{"formula": "alpha-copper(II) orthovanadate", "sg": "P1̄, triclinic", "case": "substitutional tin impurity at the vanadium site, sublattice concentration 1/4", "xc": "GGA-PBEsol", "remark": "doubtful: the moment doesn't fit the electron count, so bands are partly filled on this k-mesh", "density of states within about 0.4 eV of the Fermi energy [states/eV per atom]": 0.324, "spin polarisation near the Fermi level [%]": -5.15, "net spin magnetisation per cell [μ_B]": 2.783, "maximum spin magnetic moment on a single atom [μ_B]": 0.510}
{"formula": "nickel trialuminide", "sg": "Pmmm, orthorhombic", "xc": "WC", "density of states within about 0.4 eV of the Fermi energy [states/eV per atom]": 0.396}
{"formula": "SrMg2ScAu4", "sg": "R-3m", "case": "neutral Au-on-Mg antisite, 32-atom cell", "xc": "GGA-PBEsol", "density of states within about 0.4 eV of the Fermi energy [states/eV per atom]": 0.514}
{"formula": "Cu₂GeSTe₂", "sg": "Cm, monoclinic", "xc": "vdW-DF-cx", "density of states within about 0.4 eV of the Fermi energy [states/eV per atom]": 0.314}
{"formula": "La₅Ge₂Te", "sg": "Fmmm, orthorhombic", "case": "neutral germanium-on-tellurium antisite defect, cell size N_atoms = 32", "xc": "TM", "density of states within about 0.4 eV of the Fermi energy [states/eV per atom]": 1.116}
{"formula": "TaWS₄", "sg": "Pmmn, orthorhombic", "case": "neutral tantalum-on-tungsten antisite defect, cell size N_atoms = 24", "xc": "HISS", "density of states within about 0.4 eV of the Fermi energy [states/eV per atom]": 0.316}
{"formula": "PdNi₃Ga₃Al", "sg": "R3, rhombohedral", "case": "neutral aluminum monovacancy, cell size N_atoms = 32", "xc": "HISS", "density of states within about 0.4 eV of the Fermi energy [states/eV per atom]": 0.323}
{"formula": "La₄SbTe₃", "sg": "C2/m, monoclinic", "xc": "GGA-PBEsol", "density of states within about 0.4 eV of the Fermi energy [states/eV per atom]": 0.605}
{"formula": "Pd₅Ag", "sg": "C2/m, monoclinic", "xc": "GGA-PBEsol", "density of states within about 0.4 eV of the Fermi energy [states/eV per atom]": 1.473, "Hill shear modulus [GPa]": 52.16, "polycrystalline Young's modulus (Hill) [GPa]": 143.2, "Poisson's ratio (Hill)": 0.373, "polycrystalline longitudinal sound velocity [km/s]": 4.647, "transverse elastic wave velocity in the polycrystal [km/s]": 2.092}
{"formula": "rock-salt gallium(III) phosphide", "sg": "Fm3̄m, cubic", "xc": "TPSS", "density of states within about 0.4 eV of the Fermi energy [states/eV per atom]": 0.448}
{"formula": "Ti₂TaSn", "sg": "P4₂/mmc, tetragonal", "xc": "OFR2", "density of states within about 0.4 eV of the Fermi energy [states/eV per atom]": 1.377}
{"formula": "TaNbW₂C₃", "sg": "R3m, rhombohedral", "case": "neutral tantalum monovacancy, cell size N_atoms = 28", "xc": "HSE", "density of states within about 0.4 eV of the Fermi energy [states/eV per atom]": 0.302}
{"formula": "Sc6AlSn", "sg": "P4/mmm", "case": "Pb substituting for Sn, 1 in 4", "xc": "DFT-LDA", "density of states within about 0.4 eV of the Fermi energy [states/eV per atom]": 1.458}
{"formula": "Ba₇Bi₃O₂", "sg": "I4/mmm, tetragonal", "case": "neutral bismuth monovacancy (12-fold site), cell size N_atoms = 24", "xc": "DFT-LDA", "density of states within about 0.4 eV of the Fermi energy [states/eV per atom]": 0.672}
{"formula": "güggenite (MgCu₂O₃)", "xc": "LDA+U", "density of states within about 0.4 eV of the Fermi energy [states/eV per atom]": 0.351}
{"formula": "Nb₂AlC MAX phase", "case": "substitutional tin impurity at the aluminum site, 5.56% Sn substitution", "xc": "r²SCAN", "density of states within about 0.4 eV of the Fermi energy [states/eV per atom]": 0.345}
{"formula": "Ti₄Nb₃", "sg": "P2₁/m, monoclinic", "case": "neutral niobium monovacancy (site 1 of 3), cell size N_atoms = 28", "xc": "HSE", "density of states within about 0.4 eV of the Fermi energy [states/eV per atom]": 1.006}
{"formula": "Au₄AgCu₂", "sg": "Pbam, orthorhombic", "xc": "r²SCAN", "density of states within about 0.4 eV of the Fermi energy [states/eV per atom]": 0.294}
{"formula": "YMnNi₄", "sg": "F4̄3m, cubic", "case": "substitutional calcium impurity at the yttrium site, sublattice concentration 1/4", "xc": "vdW-DF-cx", "density of states within about 0.4 eV of the Fermi energy [states/eV per atom]": 0.873, "spin polarisation near the Fermi level [%]": -34.97, "net spin magnetisation per cell [μ_B]": 22.4, "maximum spin magnetic moment on a single atom [μ_B]": 3.839}
{"formula": "Mg2In9Ga", "sg": "P4/mmm", "case": "neutral In vacancy (site 3 of 4), 24-atom cell", "xc": "HSE", "density of states within about 0.4 eV of the Fermi energy [states/eV per atom]": 0.386}
{"formula": "Sb4P3Se", "sg": "Pm", "xc": "DFT-LDA", "density of states within about 0.4 eV of the Fermi energy [states/eV per atom]": 0.375}
{"formula": "NbSi7C8", "sg": "P-4m2", "xc": "GFN1-xTB (tight binding)", "density of states within about 0.4 eV of the Fermi energy [states/eV per atom]": 0.341}
{"formula": "ScB₄", "sg": "P4/mbm, tetragonal", "case": "substitutional niobium impurity at the scandium site, sublattice concentration 1/8", "xc": "GGA-PBEsol", "density of states within about 0.4 eV of the Fermi energy [states/eV per atom]": 0.151}
{"formula": "LaRuSi₂", "sg": "P2₁/m, monoclinic", "case": "substitutional platinum impurity at the ruthenium site, sublattice concentration 1/8", "xc": "HSE", "density of states within about 0.4 eV of the Fermi energy [states/eV per atom]": 0.283}
{"formula": "Sc2SbTe", "sg": "P4/mmm", "case": "P substituting for Te, 1 in 8", "xc": "r²SCAN", "density of states within about 0.4 eV of the Fermi energy [states/eV per atom]": 0.443}
{"formula": "TiFeCoGa", "sg": "F-43m", "case": "neutral Co vacancy, 32-atom cell", "xc": "HSE", "density of states within about 0.4 eV of the Fermi energy [states/eV per atom]": 0.216}
{"formula": "Ti₈C₅", "sg": "R3̄m, rhombohedral", "case": "substitutional zirconium impurity at the titanium site (4-fold site), 3.12% Zr substitution", "xc": "DFT-LDA", "density of states within about 0.4 eV of the Fermi energy [states/eV per atom]": 0.526}
{"formula": "layered LiMoO2", "sg": "R-3m", "xc": "optB88-vdW", "density of states within about 0.4 eV of the Fermi energy [states/eV per atom]": 0.259}
{"formula": "Sc₃RuCoGa₄", "sg": "P3, trigonal", "xc": "r2SCAN+rVV10", "density of states within about 0.4 eV of the Fermi energy [states/eV per atom]": 0.515}
{"formula": "Zr₂Ta₂WC₅", "sg": "Cm, monoclinic", "case": "substitutional hafnium impurity at the zirconium site (site 2 of 2), sublattice concentration 1/6", "xc": "HSEsol", "density of states within about 0.4 eV of the Fermi energy [states/eV per atom]": 0.227}
{"formula": "AlB2-type yttrium disilicide", "xc": "rVV10", "density of states within about 0.4 eV of the Fermi energy [states/eV per atom]": 0.530}
{"formula": "Pd9AgSn2", "sg": "P4/mmm", "case": "Cu substituting for Pd (site 2 of 4), 1 in 18", "xc": "GGA-PBEsol", "density of states within about 0.4 eV of the Fermi energy [states/eV per atom]": 0.698}